[HSE12s] nickel zirconium germanide (Ni₂ZrGe₂) (I4/mmm, No. 139), (100) facet, 7.6 Å film: calculated band gap = 0.00 eV
[r2SCAN meta-GGA] calcium tungsten nitride (Ca₃W₂N₆) (I4/mmm, No. 139), (101) facet, 7.6 Å film: mean distance to the nearest neighbour = 2.011 Å, distance between the film's outermost nuclei = 7.583 Å, shortest distance between two atoms = 1.797 Å
[DFT-LDA] strontium aluminum oxide (SrAl₂O₄) (C2, No. 5) (remark: doubtful: it includes the strain energy of another functional's geometry): formation energy = -3.32 eV per atom; vs experiment: SrAl2O4 (SOL-A): formation enthalpy = -559.4 kcal/mol (298 K)
[HSE06 hybrid DFT] RuMn₂C₆N₆ (P3̄1m, No. 162), neutral Ru(Mn) defect, 30-atom cell: calculated widest gap near the Fermi level = 3.045 eV, calculated gap between filled and empty levels = 3.045 eV, net spin moment of the cell = 5 μB, largest spin moment on one atom = 4.623 μB